First-principles data

Crystal & Symmetry & System & Method & Remark & Result \\
\hline
CoNi$_{3}$Si$_{8}$ & P4/mmm, No. 123 & - & r2SCAN & - & density of states N(E) averaged over approximately E$_{F}$ ± 0.4 eV 0.154 states/eV per atom \\
S & Pmma & - & PBE & - & density of states N(E) averaged over approximately E$_{F}$ ± 0.4 eV 0.477 states/eV per atom \\
Au5Pd3Sn8 & P-3m1 & +1.5% biaxial strain in the (0001) plane, other dimensions held & r2SCAN & - & density of states N(E) averaged over approximately E$_{F}$ ± 0.4 eV 0.379 states/eV per atom; E$_{strain}$ 6.228 meV atom⁻¹; average in-plane stress (σ$_{xx}$ + σ$_{yy}$)/2 (tensile > 0) 2.948 GPa \\
NbMo2N3 & P-6m2 & -1% biaxial strain in the (10-10) plane & PBEsol & - & density of states N(E) averaged over approximately E$_{F}$ ± 0.4 eV 0.418 states/eV per atom; E$_{strain}$ 4.573 meV atom⁻¹; average in-plane stress (σ$_{xx}$ + σ$_{yy}$)/2 (tensile > 0) -7.193 GPa \\
MoS$_{8}$WZr$_{2}$ & P3m1, No. 156 & -0.75% uniaxial strain along [1-100] & LDA & doubtful & density of states N(E) averaged over approximately E$_{F}$ ± 0.4 eV 0.159 states/eV per atom \\
Al$_{4}$C$_{6}$Ta$_{3}$ & R$\bar{3}$m, No. 166 & - & PBE & - & density of states N(E) averaged over approximately E$_{F}$ ± 0.4 eV 0.217 states/eV per atom \\
HfW2TiO8 & Cmmm & +1% uniaxial strain along [001], other dimensions held & r2SCAN & - & density of states N(E) averaged over approximately E$_{F}$ ± 0.4 eV 0.381 states/eV per atom; E$_{strain}$ 1.456 meV atom⁻¹; σ (uniaxial, tension positive) 4.533 GPa \\
CNNb$_{2}$ & C2/m, No. 12 & -4.5% biaxial strain in the (001) plane & PBE & - & density of states N(E) averaged over approximately E$_{F}$ ± 0.4 eV 0.406 states/eV per atom; E$_{strain}$ 94.90 meV atom⁻¹; average in-plane stress (σ$_{xx}$ + σ$_{yy}$)/2 (tensile > 0) -33.05 GPa \\
Ti5V3Si8 & Cmmm & +3% uniaxial strain along [001] & PBEsol & - & density of states N(E) averaged over approximately E$_{F}$ ± 0.4 eV 0.727 states/eV per atom; E$_{strain}$ 4.970 meV atom⁻¹; σ (uniaxial, tension positive) 3.841 GPa \\
FeSe & Cmme, No. 67 & +0.5% biaxial strain in the (001) plane & rev-vdW-DF2 & - & density of states N(E) averaged over approximately E$_{F}$ ± 0.4 eV 0.657 states/eV per atom; largest local spin magnetic moment μ$_{spin}$ 1.384 μ_B; E$_{strain}$ 0.296 meV atom⁻¹; average in-plane stress (σ$_{xx}$ + σ$_{yy}$)/2 (tensile > 0) 0.542 GPa \\
Co$_{3}$NiSi$_{8}$ & Cmmm, No. 65 & +2% uniaxial strain along [100] & LDA (VWN) & - & density of states N(E) averaged over approximately E$_{F}$ ± 0.4 eV 0.287 states/eV per atom \\
cubic NTa & - & - & PBE & - & density of states N(E) averaged over approximately E$_{F}$ ± 0.4 eV 0.397 states/eV per atom \\
O$_{6}$ReW & Pmma, No. 51 & on the lattice of WMoO6 & PBEsol & - & density of states N(E) averaged over approximately E$_{F}$ ± 0.4 eV 0.137 states/eV per atom \\
CuO & P6$_{3}$/mmc, No. 194 & - & PBEsol+D3(BJ) & doubtful & density of states N(E) averaged over approximately E$_{F}$ ± 0.4 eV 0.941 states/eV per atom \\
PtSn$_{4}$Te$_{10}$ & P$\bar{3}$m1, No. 164 & at 4 GPa & r2SCAN & - & density of states N(E) averaged over approximately E$_{F}$ ± 0.4 eV 0.448 states/eV per atom \\
Pd$_{4}$S$_{5}$Se$_{3}$ & R3, No. 146 & -1.6% biaxial strain in the (0001) plane & PW91 & - & density of states N(E) averaged over approximately E$_{F}$ ± 0.4 eV 0.578 states/eV per atom \\